{"compound": "Cr on InAlAs2(110)", "method": "r2SCAN", "interface energy [J/m²]": 1.49}
{"compound": "VIr3 deposited on AlGaN2(000-1)", "method": "r2SCAN", "interface energy [J/m²]": 2.32}
{"compound": "CoSn2 deposited on β-Ga2O3(-201)", "method": "r2SCAN", "interface energy [J/m²]": 0.83}
{"compound": "HfW2 deposited on F-terminated diamond(001)", "method": "r2SCAN", "interface energy [J/m²]": -1.29}
{"compound": "Cr3Ge deposited on SiGe(110)", "method": "r2SCAN", "interface energy [J/m²]": 1.54}
{"compound": "Ga deposited on diamond(001)", "method": "r2SCAN", "interface energy [J/m²]": 3.83}
{"compound": "HfGa2 on c-BN(001)", "method": "r2SCAN", "interface energy [J/m²]": 3.35}
{"compound": "AuCu deposited on diamond(110)", "method": "r2SCAN", "interface energy [J/m²]": 4.72}
{"compound": "ZrAl3 deposited on 4H-SiC(000-1)", "method": "r2SCAN", "interface energy [J/m²]": 1.86}
{"compound": "VIr3 deposited on AlN(0001)", "method": "r2SCAN", "interface energy [J/m²]": 2.57}
{"compound": "MgIn deposited on CdSe(0001)", "method": "r2SCAN", "interface energy [J/m²]": -0.87}
{"compound": "NiSb2 deposited on 3C-SiC(001)", "method": "r2SCAN", "interface energy [J/m²]": 1.70}
{"compound": "Nb3Sn on Si(110)", "method": "r2SCAN", "interface energy [J/m²]": 0.16}
{"compound": "NiAl deposited on 3C-SiC(001)", "method": "r2SCAN", "interface energy [J/m²]": 2.27}
{"compound": "TaIr3 deposited on GaAs(110)", "method": "r2SCAN", "interface energy [J/m²]": 1.25}
{"compound": "La3Sn7 deposited on AlSb(001)", "method": "r2SCAN", "interface energy [J/m²]": -0.19}